Computed values

## a-InGaO (In:Ga = 1:5), O atom (bonded to 1 In and 2 Ga at 1.83 to 2.13 Å), defect-free, quenched sample 7
DFT-r2SCAN results
remark: such values missed their lab check; a learned potential made the glass; the sign means little, as η is near 1
¹⁷O quadrupolar coupling constant C_Q: -3.99 MHz
quadrupolar asymmetry: 0.91

## a bilayer of MoSSe (Se-Mo-S from the bottom) on MoSSe (S-Mo-Se from the bottom) sliding from AbA BcB to AbA CaC stacking, at -4% biaxial strain, sites lettered from the bottom, anions in capitals
r2SCAN+rVV10 results
remark: not checked against measurements
a (constrained to the lattice constant of an identically strained monolayer): 3.106 Å
absolute electrostatic potential step across an isolated MoSSe layer on this lattice: 0.776 V
shift in the vacuum electrostatic potential step, Δ(V_above − V_below): 43.8 mV
switchable 2D sheet polarization (half the size of the change in dipole per area normal to the plane): 0.194 pC/m
interlayer binding energy per unit area: 22.29 meV/Å²
energy barrier for interlayer sliding: 10.81 meV per unit cell

## amorphous phase of In-Ga-Zn-O with 1:4:1 cation stoichiometry, O atom (bonded to 3 Ga at 1.81 to 2.08 Å), defect-free, quenched sample 6
DFT-r2SCAN results
remark: such values missed their lab check; a learned potential made the glass
¹⁷O quadrupolar coupling constant C_Q: 5.10 MHz
quadrupolar asymmetry: 0.76

## clean (111) surface of iridium, band of the C-H stretch of CH3 bonded to N (the higher in wavenumber of 2 such; 2 modes per cell) at the reacting site before the step SiMe3* → SiMe2* + Me* (earlier: SiMe3(NMe2) dissociates at its bond to NMe2), 1.0 nm² cell
rev-vdW-DF2 results
remark: not checked against measurements
infrared intensity per cell for polarization perpendicular to the surface: 20 km/mol

## AsGaIn≡As• centre near the interface of Al2O3 on As-terminated In0.5Ga0.5As(001), 1.4 Å into the In0.5Ga0.5As from interface 2, the lower As-terminated (001) face of In0.5Ga0.5As against Al2O3, total charge -1, reaction: As-H → H in one of that atom's back bonds
DFT-r2SCAN results
remark: one path at one site in one model; an end point may not be fully relaxed; not checked against measurements
energy of the final state relative to the neutral passivated site alone and an electron at the conduction edge of In0.5Ga0.5As: 1.2 eV

## amorphous In-Ga oxide (In:Ga = 2:1), O atom (neighbours In at 2.15 Å (which has 5 O), In at 2.21 Å (5 O), In at 2.22 Å (5 O), In at 2.38 Å (6 O); 2.33 Å from the defect) at an O vacancy (charge 0; the missing O was bonded to 2 In and 1 Ga; nearest metals Ga at 1.6 Å, In at 2.0 Å, In at 2.6 Å, In at 3.1 Å and In at 3.4 Å)
r2SCAN with a full core hole results
remark: such values missed their lab check; a learned potential made the glass
shift in the O K-edge absorption threshold with respect to the same atom without the defect: -0.17 eV
ΔE_centroid (O K-edge XAS, relative to the same atom without the defect): -0.33 eV

## F-covered AlN(0001) (3 F per 4 topmost Al), surface F atom (bonded to Al; accepting an H bond from N; 0.1 Å below the adsorbate-free surface's top heavy atom; F-Al 1.67 Å; one of 3 alike) beside intact adsorbed NH3, coverage 1.00 per nm²
r2SCAN on r2SCAN+rVV10 geometries results
remark: the slab has an unscreened polarization field; a bond of the surface opens
ground-state q_Bader(F): -0.85 e
Bader charge of F with the core hole (hole charge included): -0.01 e
peak-to-peak variation of the initial-state fluorine 1s shift among like atoms: 0.15 eV

## antipolar orthorhombic (Pbca) Hf0.5Zr0.5O2 co-doped with 6.25 cat.% La and 6.25 cat.% Ta, clamped to the polar phase's (001) plane at 0% biaxial strain, in its own lowest orientation, one quasi-random Hf14Zr14La2Ta2O64 cell
DFT (LDA) results
remark: not checked against measurements
smallest of the three pseudocubic lattice parameters: 5.007 Å
length of the middle pseudocubic axis: 5.035 Å
max(apc, bpc, cpc): 5.216 Å

## β-Si3N4, Mg–P complex (Mg_Si–P_Si), charge 0, spin 1/2, about C1 symmetry, nucleus: P with 4 N at 1.57 to 1.69 Å, part of the defect, 3.56 Å from the atom with the most spin
DFT-HSE06 results
remark: the isotropic part lacks core polarization
eigenvalue of A(³¹P) closest to zero: -3.15 MHz
³¹P principal hyperfine coupling constant (intermediate in magnitude): -5.50 MHz
largest-magnitude principal value of the ³¹P hyperfine tensor: -5.88 MHz

## O diffusion along the Σ5 (001) twist grain boundary in fcc Cu
DFT-PBEsol results
remark: the same calculation in r2SCAN missed its lab check
solute segregation energy from the preferred site in bulk copper (negative for binding): -0.89 eV

## [Ca(C4H5O6)(H2O)7]⁺ dissolved in water, square antiprismatic, singlet, ligand bound by 1 carboxyl O, protonated at alcohol O ×2 and carboxyl O; ligand, in any protonation state: L-tartrate
B3LYP-D4/C-PCM with no outer waters results
highest harmonic frequency: 3849 cm-1

## TiTaN2 (I41/amd), H migration by the interstitial mechanism, no tunneling, in the slowest direction, along [001]
r2SCAN + harmonic transition-state theory results
remark: not checked against measurements; the real crystal is probably full of vacancies, unlike this ideal one; most of the impurity would be trapped at vacancies, so a measured diffusivity would be lower
base-10 logarithm of the diffusivity D (m²/s) at 100 °C: -19.5
base-10 logarithm of the diffusivity D (m²/s) at 400 °C: -13.4
base-10 logarithm of the diffusivity D (m²/s) at 800 °C: -10.6
diffusion activation energy Q (from the slope of the Arrhenius plot at 400 °C): 1.02 eV
log10 of the diffusion pre-exponential factor D0 (m²/s) at 400 °C: -5.8

## reaction Cu(hfac)(vtms)(g) + [AlCl3]2(g) + 2 H2(g) → CuAl(s) + Al(hfac)Cl2(g) + vtms(g) + 4 HCl(g), hfac: hexafluoroacetylacetonate, vtms: vinyltrimethylsilane, SiC5H12
ωB97M(2) with measured sublimation enthalpies and rev-vdW-DF2's formation energy of the solid results
remark: the same calculation in ωB97M-V missed its lab check
ΔrH(298 K): 3.29 eV

## aqueous conversion of [Cu(C6H5O3)(H2O)4]⁺ (octahedral, doublet, ligand bound by 1 carbonyl O and 1 phenolic O) to [Cu(C6H5O3)(H2O)2]⁺ (square planar, doublet, ligand bound by 1 carbonyl O and 1 phenolic O), balanced by liquid water; ligand, in any protonation state: maltolate
r2SCAN-D4/SMD//B3LYP-D4 with no outer waters results
remark: not checked against measurements
ΔG° at 25 °C: 2.0 kJ/mol

## reaction Si3H8* → SiH3SiH2* + SiH3* on Ni/Si-terminated NiSi(111) precovered with 1.9 dmap per nm², 1.54 nm² cell, dmap: 1-dimethylamino-2-propoxide
r2SCAN+rVV10//rev-vdW-DF2 results
remark: not checked against measurements; an adsorbed state may be short-lived; it may split as it lands; the layer has a lower arrangement that the search missed
reaction energy at infinite separation of the adsorbed species: -1.63 eV

## bare tetragonal SrTiO3(001), SrO-ended, ordered monolayer of the carboxylic acid C5H10O2 (R-COOH → RCOO* + H*, R = butyl, H* on a surface anion), 3.3 molecules per nm², 1 per cell
BEEF-vdW on rev-vdW-DF2 geometries results
remark: not checked against measurements
grafting energy per molecule from the vapour onto the ungrafted surface (favourable when negative): -2.26 eV

## hydroxyl-covered wurtzite-type ZnO(0001) bearing 5.6 bridge-bonded OH groups per square nanometer, surface O atom (bonded to H and 2 Zn; donating an H bond to O; 0.1 Å above the adsorbate-free surface's top heavy atom) beside intact adsorbed C2H4, coverage 0.92 per nm²
r2SCAN ΔSCF on r2SCAN+rVV10 geometries results
remark: the slab has an unscreened polarization field; the slab's own field lowers the top's lines by roughly 0.2 eV against the substrate's; a bond of the surface opens
O 1s core ionization energy (relative to the vacuum level of the surface with no adsorbate, calibrated using one experimental peak): 533.84 eV
O 1s core-level shift with respect to the substrate line: 0.56 eV
O 1s initial-state shift vs. the substrate line: -0.36 eV

## beta-Ga2O3, S–vacancy complex (S_O–V_Ga), on the Ga site with 4 O neighbours at a mean 1.84 Å and the O site with 3 Ga neighbours at a mean 1.91 Å, net spin 1 μB at charge -2 and 0 μB at charge -3
DFT-HSE06 results
remark: one charge is never the lowest (negative U); the host also self-traps holes; such values missed their lab check
PL FWHM (0 K, hole capture, initial charge -3): 0.49 eV

## Si(100)-(2×1), with one NH2 and one H on each dimer, and every NH2 on the same side of the row, F atom (bonded to B; one of 3 alike) of intact adsorbed BF3, coverage 0.85 per nm²
r2SCAN on r2SCAN+rVV10 geometries results
ground-state q_Bader(F): -0.86 e
Bader charge of F with the core hole (hole charge included): -0.04 e
Bader electrons gained by the adsorbate upon core-hole creation (overestimates the charge transfer): 0.13
peak-to-peak variation of the initial-state fluorine 1s shift among like atoms: 0.27 eV

## baddeleyite-type HfO2, C–Zr complex (C_O–Zr_Hf), charge +1, spin 1/2, on the O site with 3 Hf at a mean 2.08 Å, about C1 symmetry, nucleus: O with 3 Hf at 2.04 to 2.10 Å, 2.75 Å from the atom with the most spin
DD-PBE0 on HSE06 geometries results
isotropic ¹⁷O hyperfine constant A_iso: -11.1 MHz
anisotropic part b of the ¹⁷O hyperfine interaction (A∥ = a_iso + 2b): -4.46 MHz
¹⁷O nuclear quadrupole coupling e²Qq/h: -0.86 MHz
atomic spin population (Voronoi partitioning): 0.028 electrons

## 4H-SiC, Mg at the Si position (Mg_Si), 4H polytype, charge 0, C3v symmetry, local vibrational mode: the 2nd highest of 3, mostly of atoms other than the defect's Mg, 2-fold degenerate, in a phonon gap
RPBE at r2SCAN's lattice results
remark: its lab check passed, but had no case like this
harmonic mode frequency ω (96-site supercell, Brillouin zone sampled at one point): 651 cm-1

## (110)Si/SiO2 structure, O atom (bonded to 2 Si at 1.60 to 1.72 Å with an angle of 138°; 3.4 Å from the defect's centre; 0.1 Å into the amorphous SiO2 from the interface) at interstitial H (charge -1; 2.6 Å into the Si from the interface) in a stack
r2SCAN ΔSCF on HSE06 geometries results
remark: atoms' shifts narrowly missed their lab check; one small model of the interface
ΔBE(O 1s) vs. the interior mean of defect-free amorphous SiO2: -2.29 eV

## amorphous phase of In-Ga-Zn-O with 1:3:6 cation stoichiometry, O atom (neighbours Zn at 2.04 Å (which has 5 O), Zn at 2.07 Å (4 O), In at 2.08 Å (5 O), Zn at 2.15 Å (4 O); 2.41 Å from the defect) at an O vacancy (charge +2; the missing O was bonded to 1 In and 3 Zn; nearest metals Zn at 2.2 Å, Zn at 2.2 Å, Zn at 2.3 Å, In at 2.4 Å and Zn at 3.0 Å), 1 eV broadening, energy scale calibrated to ZnO's measured peak
r2SCAN with half a core hole results
remark: such values missed their lab check; a learned potential made the glass; includes a lasting rearrangement of the glass
oxygen K-edge XAS onset (0.25 Mb cross-section threshold): 531.24 eV
spectral centroid Ec of the oxygen K-edge absorption in the range 528 to 548 eV: 538.56 eV
position of the 1st of 4 absorption peaks at the O K edge: 533.7 eV
O K-edge absorption peak energy (2nd of 4 peaks): 536.1 eV
photon energy at the 3rd of 4 O K-edge absorption maxima: 540.1 eV
energy of the 4th of 4 peaks in the oxygen K-edge X-ray absorption spectrum: 543.1 eV

## amorphous phase of In-Ga-Zn-O with 2:1:3 cation stoichiometry, O atom (bonded to 2 In and 1 Ga at 1.83 to 2.09 Å), defect-free, quenched sample 7
DFT-r2SCAN results
remark: such values missed their lab check; a learned potential made the glass
¹⁷O quadrupolar coupling constant C_Q: 3.95 MHz
quadrupolar asymmetry: 0.46

## cubic BP, Al at the B position (Al_B), neutral
r2SCAN + T-matrix results
remark: not checked against measurements
frequency of the lowest phonon-scattering resonance, sharp or broad, determined from scattering phase shifts: 6.2 THz

## fluorinated bixbyite Y2O3(111), with 3.1 F per nm², reaction YI2* + F* + HI(g) → YI3* + HF(g) at a top Y atom (originally bonded to 3 O and 3 F), 1.94 nm² cell
ωB97M-V//r2SCAN+rVV10 results
remark: not checked against measurements; a state may be metastable
reaction energy for uptake of the ligand: 0.31 eV

## amorphous InGaZnO4 with 6.9 OH per nm², band of the O-H stretch of OH bonded to Ga and In (one mode per cell) at the reacting site after the step O-H* + O-SiH2(NHtBu)* → (O)2SiH2* + tBuNH2 (earlier: SiH2(NHtBu)2 binds at O-H and loses NHtBu as tBuNH2), 1.2 nm² cell
DFT-PBEsol results
remark: not checked against measurements; one small patch, and a learned potential made the glass; the product may have lower forms
infrared intensity per cell for polarization perpendicular to the surface: 13 km/mol

## monoclinic ZrO2 (P21/c, No. 14), N–Ti complex (N_O–Ti_Zr), charge 0, spin 1/2, on the O site with 3 Zr at a mean 2.09 Å, about C1 symmetry, nucleus: O with 3 Zr at 2.14 to 2.23 Å and 1 Ti at 2.35 Å, 2.91 Å from the atom with the most spin
DFT-HSE06 results
remark: this charge is never the stable one
isotropic ¹⁷O hyperfine constant A_iso: -8.20 MHz
anisotropic part b of the ¹⁷O hyperfine interaction (A∥ = a_iso + 2b): -2.97 MHz
¹⁷O nuclear quadrupole coupling e²Qq/h: -1.28 MHz
η_EFG: 0.50
atomic spin population (Voronoi partitioning): 0.018 electrons
PAW-sphere s spin population of the atom: 0.001 electrons

## amorphous phase of In-Ga-Zn-O with 2:3:1 cation stoichiometry, O atom (bonded to 1 In and 2 Ga; 2.72 Å from the defect) at an O vacancy holding two H (charge +2; as one H on metal and a hydroxyl; the missing O was bonded to 2 In and 2 Ga; nearest metals Ga at 1.9 Å, Ga at 2.4 Å, In at 2.5 Å, In at 3.0 Å and In at 3.4 Å)
LAK on r2SCAN geometries results
remark: such values missed their lab check; a learned potential made the glass
¹⁷O quadrupolar coupling constant C_Q: 4.61 MHz

## Al replacing W at the coincidence heterointerface of the tetragonal polymorph of WSi2, (110) face, and the Ti-terminated (111) face of TiN, substituting on the most open W site, one solute atom per 0.71 nm², matched at 4:9 surface cells, rotated by 0.2°, TiN strained by 1.2% and 0.4%
DFT-r2SCAN results
remark: not checked against measurements; an idealized interface, with no sites tried inside the TiN
impurity segregation energy with respect to a substitutional lattice site in bulk WSi2 (negative if bound): -2.24 eV

## aqueous species Fe(C10H12N2O8)²⁻, distorted octahedral, quintet, ligand bound by 2 amine N and 4 carboxyl O; ligand, in any protonation state: ethylenediaminetetraacetate
ωB97M-V/SMD//B3LYP-D4 with no outer waters results
lowest Wiberg bond index (WBI) among the Fe–carboxyl O bonds: 0.16
highest Fe–O(carboxyl) Wiberg bond order: 0.20
Wiberg bond order between iron and the ligand's amine nitrogen: 0.14

## O in-diffusion at Al/Ru-terminated RuAl(110), the most weakly bound atom of an adsorbed layer of 10.5 O atoms/nm² (8 per cell), with the others left on the surface, from its most stable site on the surface to that up to 2.15 Å deep
rev-vdW-DF2 + harmonic transition-state theory results
remark: not checked against measurements; the saddle leads to a state with another adatom moved
log₁₀[k(200 °C)/s⁻¹]: 0.4
log₁₀[k(300 °C)/s⁻¹]: 2.6
log₁₀[k(400 °C)/s⁻¹]: 4.1